DFT results

## Rb6CrF12 [P-1]
DFT-r2SCAN results
electrons per atom (filled shells, Rb 4p): 6.0
band centre from the valence band top (filled shells, Rb 4p): -7.89 eV
electrons per atom (filled shells, Cr 3d): 3.7
band centre from the valence band top (filled shells, Cr 3d): -3.22 eV
electrons per atom (filled shells, F 2p): 5.6
band centre from the valence band top (filled shells, F 2p): -2.43 eV

## VFeSe3 [P21, #4]
r2SCAN+rVV10 shifted to the HSE06 gap results
calculated onset above band gap: 0.06 eV
onset of direct absorption at 10 per μm: 1.59 eV
direct absorption at 589 nm: 23 per μm
efficiency of an ideal solar cell 0.5 μm thick by direct absorption: 30.1 %